hybrid DFT (HSE06) predicts that K4CuGe2O7 (P-1) has a calculated band gap of 3.95 eV.